When Co3RuSi8 (space group #166) (external pressure of 6 GPa) is calculated with DFT (PBEsol), the calculated energy band gap is 0.0 eV.
When CNTiV (space group #123) (+1% uniaxial deformation along [001]) is calculated with DFT (PBEsol) (remark: doubtful), the elastic strain energy is 1.972 meV atom⁻¹.
When V2W (space group #227) is calculated with DFT (PBE), the lowest optical-branch frequency at the BZ center (negative for an imaginary mode) is 144.7 cm-1.
We ran SevenNet-0 (machine-learned potential) on GaInLa (space group #187) and found that its lowest optical-branch frequency at the BZ center (negative for an imaginary mode) is -42.71 cm-1.